DFT (r2SCAN) predicts that Sc2InAl3N6 (Cm) has a minimum distance from N to its nearest neighbors of 2.023 Å and a distance from nitrogen to the furthest atom in its first coordination sphere of 2.496 Å.
BLYP gives MnTiO3-II a calculated E_gap of 1.16 eV.